Simulation summary

Formula  Space group  Case  Functional  Remark  Result
C15 UIr2  -  Y_U, 1 out of 8  GGA-PBEsol  -  substitution energy -0.74 eV
trigonal ScHfN(11-20) surface  P3m1, #156  slab thickness = 8.0 Å  optB88-vdW  -  vacuum work function 3.32 eV
Zr3N2  R-3c  (0001) surface, 5.2 Å film  PET-MAD-S 1.6 (machine-learned potential)  -  surface energy σ 2.58 J m-2
monoclinic Hf2Se3  P21/m, #11  -  r²SCAN  -  density of electronic states g(E) within roughly 0.2 eV on either side of the Fermi level 0.205 states/eV per atom
orthorhombic LaPTe(010) surface  Pnma, #62  slab thickness = 6.0 Å  optPBE-vdW  -  vacuum work function 4.26 eV
hexagonal Nb3S4  P63/m, #176  Rh_Nb, 1 out of 12  MACE-MPA-0 (machine-learned potential)  -  substitution energy 2.24 eV
Zr6Sc2Si  Immm  -  optB88-vdW  doubtful: it includes the strain energy of another functional's geometry  ΔE_mix vs. I4/mmm Sc8Si and I4/mmm Zr8Si -4.782 meV per atom
hexagonal RbNiBr3 (rubidium nickel tribromide)  P63/mmc, #194  -  WC  not the ground state  maximum atom-resolved spin moment 1.371 μ_B
tetragonal NdScGe  I4/mmm, #139  -  GGA-PBEsol  doubtful: the average over energy may be far from the value at the Fermi level itself, and can even change the other way  density of electronic states g(E) within roughly 0.2 eV on either side of the Fermi level 2.400 states/eV per atom
orthorhombic SnPbS2  Pmmm, #47  neutral V_S (next to 6 Sn), 24-atom simulation cell, with respect to the elemental phases  PET-MAD-S 1.6 (machine-learned potential)  -  formation energy 2.52 eV
tetragonal Mg2HgZnSe4  I-42m, #121  -  PET-OMat-S+D3(BJ) (machine-learned potential)  -  formation enthalpy -0.80 eV/atom
hexagonal Sc3O  P6322, #182  neutral C_i, 24-atom supercell  LDA  -  density of electronic states g(E) within roughly 0.4 eV on either side of the Fermi level 1.141 states/eV per atom